Calculated properties

| formula | case | functional | remark | 50 eV total electron ionisation (EI) cross-section [Å²] | 70 eV total electron ionisation (EI) cross-section [Å²] | 100 eV total electron ionisation (EI) cross-section [Å²] | 200 eV total electron ionisation (EI) cross-section [Å²] | 500 eV total electron ionisation (EI) cross-section [Å²] | 1000 eV total electron ionisation (EI) cross-section [Å²] |
|---|---|---|---|---|---|---|---|---|---|
| gaseous HfEt(NMe2) | name: (dimethylamido)(ethyl)hafnium | binary-encounter-Bethe (BEB) theory on G0W0 levels//ωB97X-D3(BJ) | not checked against measurements; the spin-orbit correction may lower a closed shell slightly too much | 21.1 | 21.6 | 20.5 | 15.7 | 9.04 | 5.43 |
| gaseous TaMeCl3 | name: trichloro(methyl)tantalum | binary-encounter-Bethe (BEB) theory on G0W0 levels//ωB97X-D3(BJ) | not checked against measurements | 17.8 | 18.4 | 17.6 | 13.6 | 7.81 | 4.69 |
| gaseous Mo(cod)(CO)3 | name: tricarbonyl(1,5-cyclooctadiene)molybdenum | binary-encounter-Bethe (BEB) theory on G0W0 levels//ωB97X-D3(BJ) | not checked against measurements | 35.2 | 37.4 | 36.6 | 29.3 | 17.4 | 10.6 |
| gaseous Mo(EtCp)(CO)2 | name: dicarbonyl(ethylcyclopentadienyl)molybdenum | binary-encounter-Bethe (BEB) theory on G0W0 levels//ωB97X-D3(BJ) | not checked against measurements | 29.0 | 30.6 | 29.9 | 23.9 | 14.1 | 8.58 |
| gaseous RhCp(NCMe) | name: (acetonitrile)(cyclopentadienyl)rhodium | binary-encounter-Bethe (BEB) theory on G0W0 levels//ωB97X-D3(BJ) | not checked against measurements | 24.8 | 26.1 | 25.4 | 20.3 | 12.0 | 7.30 |
| gaseous Nb(NMe2)3 | name: tris(dimethylamido)niobium | binary-encounter-Bethe (BEB) theory on G0W0 levels//ωB97X-D3(BJ) | not checked against measurements | 32.5 | 33.8 | 32.5 | 25.5 | 14.8 | 8.95 |
| gaseous Cr(CO)4(PMe3) | name: tetracarbonyl(trimethylphosphine)chromium | binary-encounter-Bethe (BEB) theory on Hartree-Fock orbitals with an ωB97M-V threshold | not checked against measurements; its ionization threshold is unsure | 22.8 | 25.1 | 25.4 | 21.3 | 13.1 | 8.08 |
| gaseous TaMe | name: methyltantalum | binary-encounter-Bethe (BEB) theory on G0W0 levels//ωB97X-D3(BJ) | not checked against measurements | 11.1 | 10.9 | 10.1 | 7.51 | 4.23 | 2.52 |
| gaseous TiEtCl | name: chloro(ethyl)titanium | binary-encounter-Bethe (BEB) theory on G0W0 levels//ωB97X-D3(BJ) | not checked against measurements | 13.8 | 14.3 | 13.8 | 10.8 | 6.29 | 3.80 |
| gaseous GeH2(NMe2) | name: (dimethylamido)dihydridogermanium | binary-encounter-Bethe (BEB) theory on G0W0 levels//ωB97X-D3(BJ) | not checked against measurements | 12.8 | 13.2 | 12.6 | 9.67 | 5.53 | 3.32 |
| gaseous InMe(nPr) | name: methyl(propyl)indium | binary-encounter-Bethe (BEB) theory on G0W0 levels//ωB97X-D3(BJ) | not checked against measurements | 16.8 | 17.5 | 16.9 | 13.4 | 7.89 | 4.81 |
| gaseous BMe(NH2) | name: amido(methyl)boron | binary-encounter-Bethe (BEB) theory on G0W0 levels//ωB97X-D3(BJ) | not checked against measurements | 7.84 | 8.19 | 7.89 | 6.17 | 3.59 | 2.16 |
| gaseous AlMe(iBu) | name: isobutyl(methyl)aluminium | binary-encounter-Bethe (BEB) theory on G0W0 levels//ωB97X-D3(BJ) | not checked against measurements | 18.6 | 19.2 | 18.2 | 13.9 | 7.93 | 4.75 |
| gaseous Y(MeCp)3 | name: tris(methylcyclopentadienyl)yttrium | binary-encounter-Bethe (BEB) theory on G0W0 levels//ωB97X-D3(BJ) | not checked against measurements | 49.1 | 51.1 | 49.1 | 38.3 | 22.2 | 13.4 |
| gaseous Ir(allyl)(CO) | name: (allyl)(carbonyl)iridium | binary-encounter-Bethe (BEB) theory on G0W0 levels//ωB97X-D3(BJ) | not checked against measurements | 18.7 | 19.5 | 18.9 | 15.0 | 8.89 | 5.40 |